Calculated properties

Calculations on a B-for-Si substitution complexed with a Ga-for-Si substitution in 4H-CSi [P6$_3$mc] (4H polytype, charge 0, C1 symmetry, local vibrational mode: the 2nd highest of 2, mostly of atoms other than the defect's B, in a phonon gap) with r²SCAN (remark: its lab check passed, but had no case like this) yield a harmonic vibrational frequency shift on substituting ¹⁰B for the defect's ¹¹B of 1.7 cm⁻¹.